{"compound": "m-HfO2", "system": "Rh_i, total spin moment of 1 μB in the +2 charge state and 0 μB in the +1 charge state", "method": "r2SCAN + one-dimensional multiphonon theory with HSE06 coupling", "remark": "the host also self-traps holes; depends on where the coupling is taken; such values missed their lab check badly, and real capture can be far faster", "hole capture cross-section σp at 300 K via direct multiphonon emission, defect charge q = +1 before capture [cm²]": 5.8e-19}